Crystal & Case & Method & Remark & Result \\
\hline
bare (010) surface of NiSi (space group Pnma, b < a and b < c) & surface Ni atom (bonded to 4 Si, and to O of the adsorbate; 0.2 Å above the adsorbate-free surface's top heavy atom) beside intact adsorbed Ti(OiPr)4, coverage 0.44 per nm² & r²SCAN ΔSCF on r²SCAN+rVV10 geometries & its lab check passed, but had no case like this; the thin slab distorts; the surface is metastable, as it has a lower form; partly dissociated, with a bond stretched by over 18%; its calibration, in a metal, may not carry over & binding energy of the Ni 2p3/2 photoemission line (zero at the Fermi level, calibrated using one measured line) 852.99 eV \\
β-Si3N4(0001) with 6.0 NH2 and 6.0 NH per nm² & Ni atom (in C3NiO3; bonded to 3 C, and to N of the surface) of the adsorbed product of the step Ni(CO)4 → Ni(CO)3* + CO, coverage 0.67 per nm² & r²SCAN ΔSCF on r²SCAN+rVV10 geometries & its lab check passed, but had no case like this; its calibration, in a metal, may not carry over; the product may have lower forms; less sure for a transition metal in a compound & E_B(Ni 2p3/2) (adsorbate-free surface E_vac = 0, calibrated to one experimental line) 858.73 eV \\
bare Ir(111) & Ni atom (in C3NiO3; bonded to 3 C, and to 3 Ir of the surface) of the adsorbed product of the step Ni(CO)4 → Ni(CO)3* + CO*, coverage 0.98 per nm² & r²SCAN ΔSCF on r²SCAN+rVV10 geometries & its lab check passed, but had no case like this; its calibration, in a metal, may not carry over; the product may have lower forms; less sure for a transition metal in a compound & binding energy of the Ni 2p3/2 photoemission line (zero at the Fermi level, calibrated using one measured line) 852.94 eV \\